DFT results

Compound, Space group, System, Functional, Density of states within about 0.4 eV of the Fermi level [states/eV per atom], Spin polarisation near the Fermi level [%], Largest spin moment on one atom [μB]
hexagonal Ti₅Ge₃, P6₃/mcm, "Fe_Ti (8-fold site), 1 of 20 replaced", TM, 0.742, 0.72, 2.121